{"compound": "periclase (magnesia)", "system": "sodium-on-magnesium substitution complexed with interstitial hydrogen (Na_Mg–H_i), charge -1, spin 1/2, about C3v symmetry, nucleus: Mg with 6 O at 2.05 to 2.11 Å, 3.55 Å from the atom with the most spin, mean of 3 alike", "method": "HSE06", "remark": "this charge is never the stable one; the isotropic part lacks core polarization", "²⁵Mg principal hyperfine coupling constant of smallest magnitude [MHz]": -0.34, "²⁵Mg HFC principal component A_ii (middle in magnitude) [MHz]": -0.44, "²⁵Mg HFC principal component A_ii (largest in magnitude) [MHz]": -0.80}